First-principles data

HSE06 hybrid DFT run on F1 H5 Rb2 Si1 (#107), (100) face, 8.6 Å film finished: γ_surf = 0.19 J m⁻²